DFT results

Calculations on a Mo-on-Ti substitution (Mo_Ti) in tetragonal TiPbO₃ (P4mm) with hybrid DFT (HSE06) (remark: a further charge may be stable) yield a maximum stable charge state, q_max of 2 e and a q_min (lowest stable charge state) of 0.00 e. Calculations on the twin boundary on (411) in C11b WSi₂ with PBEsol + Landauer transport (remark: the same calculation in r2SCAN missed its lab check on pure metals' clean boundaries; sensitive to the cell, as the crystal has few channels) yield a specific resistance of 23.8 fΩ m², a mean electron reflection probability of 76.9 % and a specific Landauer conductance (per unit area) of 0.03236 ×10¹⁵ S/m².